DFT results

With rev-vdW-DF2, we obtain for Ir(CH2CHCH2)(CH2CHCH) adsorbed on Ir(211) a net Bader charge on the adsorbate of -0.15 e, a work function change on adsorption (one adsorbate per 1.09 nm²) of -1.01 eV and a highest harmonic wavenumber of the adsorbate of 3098 cm-1.